formula; symmetry; functional; remark; photon energy at which absorption reaches 1 per μm [eV]
orthorhombic BaCuScTeSe2; Cmcm, No. 63; r2SCAN+rVV10 with independent particles and HSE06's gap, where absorption reaches 1 per μm; by direct transitions alone, 0.97 eV above the indirect gap; 2.03